compound & case & theory & remark & ¹⁷O QCC (C_Q) [MHz] & electric field gradient asymmetry parameter \\
\hline
amorphous InGaZnO4 (cooled at 270 K/ps) & O atom (bonded to 1 In, 1 Ga and 1 Zn at 1.86 to 2.06 Å), defect-free, quenched sample 2 & r2SCAN & such values missed their lab check; a learned potential made the glass & 3.82 & 0.25 \\